Simulation summary

HSE06@PBE gives the (100) surface of HfZrO4 (space group Pmmn) (7.1 Å film) a computed band gap of 5.41 eV.